DFT results

Q: What does r2SCAN+rVV10 give for the band of the O-H stretch of hydrogen-bonded OH bonded to Si (one mode per cell) at the reacting site before the step O-H* + (O)2MoCl3* → (O)3MoCl2* + HCl (earlier: MoCl5 binds at O-H and loses Cl as HCl, then the grafted group loses Cl as HCl to another O-H) on amorphous SiO2 surface model (OH coverage = 4.1 nm⁻²) (cell area 1.5 nm²) (remark: such values missed their lab check in r2SCAN+rVV10; one small patch, and a learned potential made the glass; noisy force constants)?
A: The harmonic vibrational wavenumber ν̃ is 3620 cm-1 and the harmonic wavenumber after deuteration (H → D) is 2636 cm-1.

Task: estimate the PBEsol ΔSCF on r2SCAN+rVV10 geometries result for a C atom (in C5H7O2; bonded to H and 2 C) of reacted acetylacetone (enol) (split into C5H7O2 (on Y) and H (on O)) on bare bixbyite Y2O3(111) (coverage 0.52 per nm²) (remark: not checked against measurements; other products may be lower).
Answer: C 1s core-level shift with respect to the C bound to H and 2 C atoms in gaseous Hacac -0.82 eV

Q: What does r2SCAN+rVV10 give for the reaction Hf-N + H2 → Hf-H + H-N of one molecule with one Hf-N bond in Hf2Si2O5N2 (amorphous) (site selected as typical, Hf–N distance 2.46 Å, first shell of 5 O and 3 N for the attacked Hf, 1 Si and 3 Hf for the leaving N, Hf–N–neighbor angles 94°, 94°, 127°) (remark: this method missed its lab check on reaction energies; a learned potential made the glass; other bonds change too; the search is unsure in glasses with a metal)?
A: The reaction energy relative to the gas-phase molecule and the pristine glass (negative = exothermic) is 1.23 eV.

Q: What does r2SCAN+rVV10 give for a C atom (in CHO2; bonded to H and 2 O) of the adsorbed product of the step NH2* + HCOOH → O2CH* + NH3 on β-Si3N4 (10-10) with surface densities of 4.5 nm⁻² for NH2 and 4.5 nm⁻² for NH (at a coverage of 0.76/nm²) (remark: the product may have lower forms)?
A: The C–H bond length is 1.10 angstrom, the length of the shortest carbon–oxygen bond is 1.21 angstrom, the largest bonded C–O distance is 1.32 angstrom and the height along the surface normal, measured from the adsorbate-free slab's topmost heavy atom is 0.7 angstrom.

Task: estimate the r2SCAN+rVV10 result for wurtzite AlN alloyed with Zn and W at 12.5% and 4.17% of the cation sites, respectively (0 GPa, one Al40Zn6W2N48 quasirandom supercell, lowest of the unconstrained ferroelectric switching paths found, 48 formula units).
Answer: V/N_cation at the transition state 21.90 Å³, transition-state c/a ratio 1.619 and calculated E_gap (at the transition state) 0.99 eV

Q: What does rev-vdW-DF2 give for the saddle point for O migration into the Ru(0001) surface (end states: most stable surface site and most stable subsurface site down to 2.15 Å, moving atom: the most weakly adsorbed of 6 O per cell (10.5 nm⁻²), others remain adsorbed)?
A: The frequency ν of the softer of the two O vibrations perpendicular to the diffusion path, host held fixed is 354 cm-1 and the O vibrational frequency (higher of two transverse modes, frozen lattice) is 576 cm-1.

Task: estimate the r2SCAN molecular dynamics result for one impact of a neutral 25 eV Ar atom on bare (100)-oriented TiN surface (θ = 0°, aim point 0.1 Å from the topmost Ti, impact parameter 0.10 Å to an Ti at depth 0.2 Å and 0.10 Å to an N at depth 2.2 Å, T = 0 K, depth positive below the host's top atom, negative above) (remark: one trajectory, not a mean).
Answer: net potential-energy increase ΔE_p after 1.2 fs -0.03 eV, net potential-energy increase ΔE_p after 7.1 fs -0.05 eV, net potential-energy increase ΔE_p after 13 fs -0.02 eV, net potential-energy increase ΔE_p after 18.9 fs 0.69 eV, net potential-energy increase ΔE_p after 25.2 fs 8.39 eV and net potential-energy increase ΔE_p after 29.9 fs 15.79 eV

Task: estimate the PBEsol at r2SCAN's lattice result for a B-on-Be substitution adjacent to a F-on-O substitution in wurtzite BeO (charge state -1, C1 symmetry).
Answer: average B–O bond length over 2 bonds to the defect B 1.534 angstrom and average F–Be bond length over 2 bonds to the defect F 1.587 angstrom

Q: What does rev-vdW-DF2 on r2SCAN+rVV10 geometries give for one H2O molecule in GeSe (amorphous) (most stable site in a single supercell, center 2.83 Å from the nearest unperturbed host atom, shortest guest–host distance d(H–Se) = 2.36 Å) (remark: not checked against measurements; a learned potential made the glass)?
A: The solution energy (relative to the free gas, negative if bound) is -0.53 eV.

Q: What does rev-vdW-DF2 give for the reaction Ir(CH2CHCHCH2)(Cp)* + H* → Ir(CH2CHCHCH2)* + CpH* on Ir(100) (remark: this method missed its lab check; the path may rise further; only an estimate, as no saddle converged)?
A: The barrier height from the separately adsorbed reactants is 0.75 eV.

Task: estimate the RPBE on rescaled r2SCAN geometries result for an unsupported 0.7-nm-thick nanosheet with (001) faces, made of Pt2Si [I4/mmm] (thickness 5 atomic layers, two Si-terminated surfaces, T = 300 K, I ∥ [110]) (remark: not checked against measurements).
Answer: width-normalized ballistic conductance 6.06 G₀/nm, ballistic conductance per unit area 0.668 ×10¹⁵ S/m², bulk-normalized ballistic conductance per area 1.25 and σ/σ_bulk (same constant τ) 0.790

Task: estimate the r2SCAN on HSE06 geometries result for Pd on Ga's site in wurtzite GaN [P63mc] (charge -1, spin 1, about Cs symmetry, nucleus: N with 3 Ga at 1.87 to 1.91 Å and 1 Pd at 2.15 Å, 2.15 Å from the atom with the most spin, mean of 2 alike) (remark: in a test radical the isotropic part was over 25% off the all-electron value).
Answer: a_iso(¹⁴N) 6.42 MHz and ¹⁴N dipolar HFCC A_dip (A∥ = A_iso + 2A_dip) 2.41 MHz

Task: estimate the ωB97M-V/SMD//B3LYP-D4 result for the second transition state in the aqueous cleavage of the Si-O bond of SiF3-OTi(OH)3 (a cluster model of a silicate of Ti) by HF with H3O⁺ (3 further explicit waters, etchant at 1 mol/L, its parts already together, associative path; at this point: Si-O forms).
Answer: Si(central)–O(leaving) Wiberg index 0.61, intrinsic atomic orbital partial charge on the central silicon atom 2.03 e, partial charge on the leaving oxygen from intrinsic atomic orbital analysis -0.74 e and Wiberg bond order (WBO) of the forming silicon–oxygen bond 0.07

Q: What does harmonic transition-state theory on RPBE//rev-vdW-DF2 give for the conversion of adsorbed Rh(acac)3 into adsorbed Rh(acac)2 plus adsorbed acac on Rh(111) covered beforehand with 3.8 CO per nm² (1.57 nm² cell, acac: acetylacetonate) (remark: DFT didn't follow the whole path; may be too fast, as any rise to the separated fragments isn't counted; the reactant is unbound in this method, so this means little)?
A: The log10(k_1/s⁻¹), forward step, T = 200 °C is 0.6, the log10(k_1/s⁻¹), forward step, T = 300 °C is 2.9 and the log10(k_1/s⁻¹), forward step, T = 400 °C is 4.5.

Q: What does r2SCAN on r2SCAN+rVV10 geometries give for the reaction Si-C + HBr → Si-Br + H-C of one molecule with one Si-C bond in amorphous silicon oxycarbide with 9% C and no H (modelled as Si42C10O64) (at one 1.85 Å bond picked as typical, with the attacked Si bonded to 3 O and 1 C, and the leaving C to 4 Si at angles of 106°, 114° and 122° to the bond) (remark: the same calculation in r2SCAN+rVV10 missed its lab check on reaction energies; the glass is a bond-switching model)?
A: The reaction energy relative to the gas-phase molecule and the pristine glass (negative = exothermic) is 0.16 eV.

Q: What does r²SCAN give for an O atom (bonded to 1 In and 2 Ga; 2.52 Å from the defect) at an O vacancy holding two H (charge +2; as one H on metal and a hydroxyl; the missing O was bonded to 1 In and 2 Ga; nearest metals Ga at 2.0 Å, Ga at 2.1 Å, In at 2.4 Å, In at 3.0 Å and Ga at 3.7 Å) in amorphous ternary oxide containing indium and gallium in a mole ratio of 2 to 1 (remark: not checked against measurements; a learned potential made the glass; without the cell's charged background, about 0.2 eV higher per unit of positive charge; with the core hole its sign may differ)?
A: The initial-state ΔBE(O 1s) vs. the O mean in the defect-free film is 0.93 eV and the initial-state O 1s core-level binding energy shift relative to the same atom in the defect-free structure is 0.38 eV.